r2SCAN+rVV10 predicts that a (0001) slab of Mg2Ga2Se3S2 in P-3m1 has a surface energy of 0.13 J/m2.
DFT (r2SCAN) gives a (11-20) slab of Y2Co15Ga2 in R-3m a surface energy of 1.92 J/m2.
DFT (r2SCAN) gives a (221) slab of Pr5Si4 in P4_12_12 a surface energy of 1.06 J/m2.
r2SCAN+rVV10 gives a (20-21) slab of Rh2BiSb in P-6m2 a surface energy of 1.32 J/m2.
DFT (r2SCAN) predicts that the (011) surface of Ba2SiSe4 in P21/m has a surface energy of 0.28 J/m2.
r2SCAN+rVV10 gives the (001) surface of InGe2Sb in I-42d a surface energy of 0.69 J/m2.
DFT (r2SCAN) gives the (112) surface of Mg2WPd9 in P4/mmm a surface energy of 1.74 J/m2.
r2SCAN+U+rVV10 predicts that a (021) slab of La4PdO8 in Cmmm (remark: perhaps lowered by a distortion) has a surface energy of 1.00 J/m2.
DFT (r2SCAN) gives a (01-11) slab of Sr3Mg8Sc(PO4)8 in P3 a surface energy of 0.73 J/m2.
DFT (r2SCAN) gives a (110) slab of NaAlP2S6 in Fdd2 a surface energy of 0.22 J/m2.
DFT (r2SCAN) predicts that a (221) slab of Nb4CoSi in P4/mcc (spin polarisation off) has a surface energy of 2.71 J/m2.
DFT (r2SCAN) gives a (11-20) slab of Ti3NbAl2 in P-3m1 a surface energy of 2.13 J/m2.
r2SCAN+rVV10 gives a (111) slab of K2HfF6 in C2/c a surface energy of 0.42 J/m2.
r2SCAN+rVV10 gives the (10-12) surface of ZnTe in P6422 a surface energy of 0.39 J/m2. Experiment gives ZnTe (F-43m) a surface energy of 0.56 J/m² ((110) face, fracture energy, fracture experiments).
DFT (r2SCAN) gives the (11-26) surface of Sr3Ga2O6 in R-3c a surface energy of 1.12 J/m2.
DFT (r2SCAN) gives a (011) slab of Ag2HgGeS4 in Pc a surface energy of 0.23 J/m2.